At the r2SCAN level, C2HfTa [I41/amd] shows a formation energy of -0.9 eV per atom.

According to r2SCAN, Ca2IrLa [Cmcm] has a formation energy of -0.4 eV per atom.